Computed values

DFT (PBE) gives orthorhombic Al₄Bi₂O₉ (Pbam) a calculated E_g (direct) of 2.763 eV.

DFT (PBEsol) gives rhombohedral AgNi₃Li₃O₈ (R3̄m) (ε_biax = +1% in the (0001) plane) a length of lattice vector a of 5.899 angstrom, a unit cell dimension c of 14.07 angstrom, a D_calc of 5.085 g/cm^3, an average nearest-neighbour interatomic distance of 1.958 angstrom, a minimum first-shell coordination distance d_min of Ni of 1.888 angstrom and a longest Ni–X distance (X = first-shell neighbor) of 2.081 angstrom.

SevenNet-l3i5 (machine-learned potential) gives rhombohedral Zn₃Cd₂MgO₆ (R3) a volume of 13.8 Å3/atom.

DFT-LDA gives BiVS4 (P2/m) (+1.5% uniaxial strain along [010]) a maximum atom-resolved spin moment of 0.002 Bohr magnetons.

DFT (PBE) gives cubic ordered Sn₀.₂₅Si₀.₇₅C (P4̄3m) (uniaxial strain ε = -0.8% along [111]) an effective mass of electrons of 0.57 m_e.

DFT-LDA gives orthorhombic BiCuH₄ (Cmmm) (under 1 GPa) a volume of 10.4 Å3/atom.

HSE06@PBE gives a two-dimensional structure of Bi₂Te₃ (bismuth telluride) an IP of 5.58 eV.

DFT (PBEsol) gives orthorhombic InSc₂YN₄ (Pmm2) (ε_biax = -2% in the (001) plane) a calculated E_g (direct) of 0.497 eV.

DFT (PBE) predicts that monoclinic Na₂CO₃ (sodium carbonate) (C2/m) (ε_biax = -2.4% in the (001) plane) has a total energy per atom referenced to zero strain of 5.222 meV per atom and an average in-plane stress (tensile positive) of -2.794 GPa.

DFT (PBE) gives tetragonal ordered Cd₀.₅Zn₀.₅O (P4̄m2) a formation energy from the elements of -1.35 eV/atom.

PET-OMat-S (machine-learned potential) predicts that SnGePb (Imm2) has a K_0 of 36 GPa.

DFT (PBEsol) predicts that SnSi5C6 (P3m1) (-4.5% uniaxial strain along [0001]) has a total energy per atom referenced to zero strain of 36.00 meV per atom and a uniaxial normal stress (compression negative) of -23.03 GPa.